Computed values

Within PBEsol on rescaled r²SCAN geometries, interstitial He in Pt [Fm-3m] (another low site, He next to 6 Pt, 1.97 Å from the nearest ideal Pt site) (remark: not checked against measurements; run without spin, though r2SCAN would give the crystal moments) is found to have a ZPE-uncorrected site energy measured from the r2SCAN-preferred helium site (2-fold coordinated by platinum) of 0.02 eV.